Hf(CN2)2 (space group Pbcn) was studied in HSE, where its calculated E_g^dir equals 3.86 eV.